Calculations on AgNb3S6 in P63/mcm with r2SCAN yield a net magnetization of 0.00 μ_B/atom.

Calculations on ScH2Br in P21/m with r2SCAN yield a net magnetization of 0.00 μ_B/atom.

Calculations on Ta2Nb3O12 in Pbcn with r2SCAN (remark: the magnetic order is undecided) yield a net magnetization of 0.04 μ_B/atom.

With r2SCAN, we obtain for TiNbHgB3 in P-3m1, no. 164 a net magnetization of 0.00 μ_B/atom.

With r2SCAN, we obtain for MgTi4C3N2 in P3m1, no. 156 a net magnetization of 0.00 μ_B/atom.

Calculations on CaZr6C2 in P-3m1, no. 164 with r2SCAN (remark: the magnetic order is undecided) yield a net magnetization of 0.00 μ_B/atom.

With r2SCAN, we obtain for Ga3AsS3 in R3m, no. 160 a net magnetization of 0.00 μ_B/atom.

Calculations on K2LaSb3O10 in I41/amd, no. 141 with r2SCAN yield a net magnetization of 0.00 μ_B/atom.

Calculations on BaMn3Co8Si3P2 in P4/mmm, no. 123 with r2SCAN yield a net magnetization of 0.00 μ_B/atom.

With B3LYP, we obtain for Sn12Ge11TeO48 in P2/m, no. 10 a net magnetization of 0.00 μ_B/atom.

With r²SCAN+rVV10, we obtain for Cs7Rb2Ag3As2I6 in R-3m, no. 166 a net magnetization of 0.00 μ_B/atom.

With r²SCAN+rVV10, we obtain for CsSc5Al2Hf2N10 in P-3m1, no. 164 a net magnetization of 0.00 μ_B/atom.

Calculations on PdZr4Te8 in P-3m1, no. 164 with r2SCAN yield a net magnetization of 0.00 μ_B/atom.

With r²SCAN+rVV10, we obtain for ZnSnN2 in P31m, no. 157 a net magnetization of 0.00 μ_B/atom.

With r2SCAN, we obtain for YZr5N8 in Pmn21, no. 31 a net magnetization of 0.00 μ_B/atom.

With HSE06+D3, we obtain for CdHfO3 in R-3, no. 148 a net magnetization of 0.00 μ_B/atom.

Calculations on Zr2Sn in P63/mmc, no. 194 with PBEsol yield a net magnetization of 0.00 μ_B/atom.

Calculations on Zn2AlVN4 in Pc, no. 7 with r2SCAN yield a net magnetization of 0.00 μ_B/atom.

Calculations on TaWGe in P-62m, no. 189 with r2SCAN yield a net magnetization of 0.00 μ_B/atom.

With r2SCAN, we obtain for CsTa5W2Si14N28 in Pm, no. 6 a net magnetization of 0.00 μ_B/atom.

Calculations on Ca2AsN in I4/mmm, no. 139 with r2SCAN yield a net magnetization of 0.00 μ_B/atom.

With r²SCAN+D4, we obtain for TiAsTe4 in Cmc21 (remark: the magnetic order is undecided) a net magnetization of 0.00 μ_B/atom.

With r²SCAN+rVV10, we obtain for CsSc5Hf2Te12 in P-3 a net magnetization of 0.00 μ_B/atom.

Calculations on HfGeO4 in I41/amd, no. 141 with r2SCAN yield a net magnetization of 0.00 μ_B/atom.

Calculations on Cs2AgYBr4Cl2 in I4/mmm, no. 139 with r²SCAN+rVV10 yield a net magnetization of 0.00 μ_B/atom.

Calculations on Sn5As6 in R3m, no. 160 with r2SCAN yield a net magnetization of 0.00 μ_B/atom.

With r²SCAN+rVV10, we obtain for Sr5LaSn4O14 in Cm, no. 8 a net magnetization of 0.00 μ_B/atom.

Calculations on beta-Si3N4 with HSE06 yield a net magnetization of 0.00 μ_B/atom.

With r²SCANh, we obtain for La16AgBiIn14O48 in P-1 a net magnetization of 0.00 μ_B/atom.

With r²SCAN+rVV10, we obtain for Hf4ZnPb2 in Cmmm a net magnetization of 0.00 μ_B/atom.

Calculations on CeThO4 in Fd-3m, no. 227 with r2SCAN yield a net magnetization of 0.00 μ_B/atom.

With r2SCAN, we obtain for Na2Li2ZnTeO6 in C2/m, no. 12 a net magnetization of 0.00 μ_B/atom.